First-principles data

| crystal | system | functional | remark | result |
|---|---|---|---|---|
| bare Cu(100) slab | Cl atom (bonded to Si, and to Cu of the surface) of intact adsorbed SiMe3Cl, adsorbate coverage of 0.99 per nm² | RPBE ΔSCF on r²SCAN+rVV10 geometries | its lab check passed, but had no case like this | binding energy of the Cl 2p3/2 photoemission line (zero at the Fermi level, calibrated using one measured line) 199.92 eV |
| pristine GaN (10-10) facet | Cl atom (in Cl2HSi; bonded to Si, and to Ga of the surface) of reacted SiHCl3 (split into Cl2HSi (on Ga and N) and Cl (on Ga)), adsorbate coverage of 1.01 per nm² | r²SCAN ΔSCF on r²SCAN+rVV10 geometries | its lab check passed, but had no case like this; other products may be lower | binding energy E_b of the chlorine 2p3/2 level with respect to the vacuum level of the surface without adsorbates (calibrated to one measured line) 205.30 eV |
| fluorinated anatase TiO2 (101), terminal F density 5.2 nm⁻², bridging F density 5.2 nm⁻² | Cl atom (bonded to Hf; one of 4 alike) of intact adsorbed HfCl4, adsorbate coverage of 0.86 per nm² | PBEsol ΔSCF on r²SCAN+rVV10 geometries | its lab check passed, but had no case like this | binding energy E_b of the chlorine 2p3/2 level with respect to the vacuum level of the surface without adsorbates (calibrated to one measured line) 204.41 eV |
| clean, dimerized Si0.5Ge0.5(100) with p(2x2) dimer buckling | Cl atom (bonded to Si of the surface) of reacted SiCl4 (split into Cl3Si (on Ge) and Cl (on Si)), adsorbate coverage of 0.82 per nm² | HSE06 ΔSCF on r²SCAN+rVV10 geometries | its lab check passed, but had no case like this; one random arrangement of the alloy; other products may be lower | binding energy E_b of the chlorine 2p3/2 level with respect to the vacuum level of the surface without adsorbates (calibrated to one measured line) 203.81 eV |
| clean m-HfO2(-111) | Cl atom (bonded to Ta; Cl-Ta 2.32 Å) of intact adsorbed TaCl5, adsorbate coverage of 0.76 per nm² | HSE06 ΔSCF on r²SCAN+rVV10 geometries | its lab check passed, but had no case like this | binding energy E_b of the chlorine 2p3/2 level with respect to the vacuum level of the surface without adsorbates (calibrated to one measured line) 203.85 eV |
| Mo(110) surface with a 1/2 ML (2×1) oxygen overlayer in threefold sites | Cl atom (bonded to W, and to 2 Mo of the surface) of intact adsorbed WCl5, adsorbate coverage of 0.89 per nm² | PBEsol ΔSCF on r²SCAN+rVV10 geometries | its lab check passed, but had no case like this; partly dissociated, with a bond stretched by over 18%; at best metastable, as a reacted form is lower | binding energy of the Cl 2p3/2 photoemission line (zero at the Fermi level, calibrated using one measured line) 198.81 eV |
| 2×1-reconstructed Si(100) slab with both atoms of every dimer singly Cl-terminated | surface Cl atom (bonded to Hf of the adsorbate; 2.5 Å above the adsorbate-free surface's top heavy atom) beside reacted Hf(MeCp)2Me(OMe) (split into C13H17ClHfO (with Cl from the slab, with no bond to the surface) and CH3 (on Si)), adsorbate coverage of 0.42 per nm² | PBEsol ΔSCF on r²SCAN+rVV10 geometries | its lab check passed, but had no case like this; other products may be lower | binding energy E_b of the chlorine 2p3/2 level with respect to the vacuum level of the surface without adsorbates (calibrated to one measured line) 203.23 eV |
| bare Co(0001) slab | Cl atom (bonded to Mo, and to 2 Co of the surface; one of 2 alike) of intact adsorbed MoOCl4, adsorbate coverage of 1.19 per nm² | r²SCAN ΔSCF on r²SCAN+rVV10 geometries | its lab check passed, but had no case like this; at best metastable, as a reacted form is lower | binding energy of the Cl 2p3/2 photoemission line (zero at the Fermi level, calibrated using one measured line) 198.80 eV |
| bare Pd(111) slab | Cl atom (bonded to Hf, and to Pd of the surface; one of 3 alike) of intact adsorbed HfCl4, adsorbate coverage of 0.95 per nm² | r²SCAN ΔSCF on r²SCAN+rVV10 geometries | its lab check passed, but had no case like this | binding energy of the Cl 2p3/2 photoemission line (zero at the Fermi level, calibrated using one measured line) 198.25 eV |
| fluorinated wurtzite ZnO(10-10) with 11.9 F per nm² | Cl atom (in AlCl2; bonded to Al; Cl-Al 2.08 Å) of reacted AlCl3 (split into AlCl2 (on F and O) and Cl (on Zn)), adsorbate coverage of 0.75 per nm² | HSE06 ΔSCF on r²SCAN+rVV10 geometries | its lab check passed, but had no case like this; the surface is metastable, as it has a lower form; other products may be lower | binding energy E_b of the chlorine 2p3/2 level with respect to the vacuum level of the surface without adsorbates (calibrated to one measured line) 205.23 eV |
| bare NiSi(010), in the setting Pnma, whose b is the shortest axis | Cl atom (bonded to P) of intact adsorbed PCl3, coverage 0.89 per nm² | r²SCAN ΔSCF on r²SCAN+rVV10 geometries | its lab check passed, but had no case like this; the thin slab distorts; the surface is metastable, as it has a lower form; at best metastable, as a reacted form is lower | binding energy of the Cl 2p3/2 photoemission line (zero at the Fermi level, calibrated using one measured line) 198.67 eV |